First-principles data

HfSSe (Cm, #8) | r²SCAN+D3(BJ) | mean spacing of the layers: 6.082 Å
In3GaSe4 (Pm) | PBE+D3(BJ) | mean spacing of the layers: 8.195 Å
SnGeBi4Te8 (C2/m) | rev-vdW-DF2 | mean spacing of the layers: 13.85 Å
BiSb₃Se₃Te₃ (Pm, #6) | PBE+D3(BJ) | mean spacing of the layers: 9.706 Å
WMoS2Te2 (Pm) | PBE+D3(BJ) | mean spacing of the layers: 6.386 Å
HfTiGe₂Te₈ (Cm, #8) | rVV10 | mean spacing of the layers: 8.091 Å
ZrVS₂Se₂ (Pm, #6) | PBE+D3(BJ) | mean spacing of the layers: 5.772 Å
VSn₂S₂Se₄ (C2/m, #12) | PBE+D3(BJ) | mean spacing of the layers: 5.694 Å
BiSbS₃ (Cm, #8) | PBE+D3(BJ) | mean spacing of the layers: 8.801 Å
Pt2SSe3 (C2/m) | PBE+D3(BJ) | mean spacing of the layers: 9.583 Å
Ge₂Sb₄Se₃Te₅ (Cm, #8) | rev-vdW-DF2 | mean spacing of the layers: 13.49 Å
BiSbSeTe2 (P21/m) | r²SCAN+D3(BJ) | mean spacing of the layers: 10.22 Å
NbZrS₂Te₂ (P2/m, #10) | r²SCAN+D3(BJ) | mean spacing of the layers: 6.484 Å
HfTaSe4 (C2/m) | PBE+D3(BJ) | mean spacing of the layers: 6.093 Å
ZrTiSe₂Te₂ (Pm, #6) | PBE+D3(BJ) | mean spacing of the layers: 6.275 Å
MoReS₃Se (Pm, #6) | PBE+D3(BJ) | mean spacing of the layers: 6.104 Å